First-principles data

the gas-phase reaction InMe3(OMe2) → InMe3 + Me2O was studied in a collision-limit estimate on PBE0-D3(BJ) (remark: not checked against measurements), where its upper bound on log10(k∞/s⁻¹) at 200 °C equals 12.6.
Within a collision-limit estimate on CCSD(T)//PBE0-D3(BJ), the gas-phase reaction Co(SiH3)(CO)4 → Co(CO)4 + SiH3 (remark: not checked against measurements; a large T1 diagnostic) is found to have an upper bound on log10(k∞/s⁻¹) at 200 °C of -8.4, an upper bound on log10(k∞/s⁻¹) at 300 °C of -3.6 and an upper bound on log10(k∞/s⁻¹) at 400 °C of -0.2.
the gas-phase reaction Ni(vtms)(CO)3 → Ni(CO)3 + SiMe3(vinyl) (vtms: vinyltrimethylsilane) was studied in a collision-limit estimate on CCSD(T)//PBE0-D3(BJ) (remark: not checked against measurements), where its upper bound on log10(k∞/s⁻¹) at 200 °C equals 8.3, its upper bound on log10(k∞/s⁻¹) at 300 °C equals 10.2 and its upper bound on log10(k∞/s⁻¹) at 400 °C equals 11.6.
the gas-phase reaction HfH(OMe)3 → Hf(OMe)3 + H was studied in a collision-limit estimate on r2SCAN-D4//PBE0-D3(BJ) (remark: not checked against measurements), where its upper bound on log10(k∞/s⁻¹) at 200 °C equals -17.1, its upper bound on log10(k∞/s⁻¹) at 300 °C equals -10.9 and its upper bound on log10(k∞/s⁻¹) at 400 °C equals -6.6.